Calculated properties

Q: What does DFT (r2SCAN) give for a Ga atom (bonded to 4 O; 2.47 Å from the defect) at an O vacancy holding two H (charge +2; as one H on metal and a hydroxyl; the missing O was bonded to 2 In, 1 Ga and 1 Zn; nearest metals Ga at 1.7 Å, Zn at 2.0 Å, In at 2.6 Å, In at 2.9 Å and Ga at 3.1 Å) in low-density a-InGaZnO4 (ρ = 5.53 g/cm³) (remark: such values missed their lab check; a learned potential made the glass)?
A: The quadrupole interaction constant C_Q of the ⁷¹Ga nucleus is 37.8 MHz and the quadrupolar asymmetry is 0.82.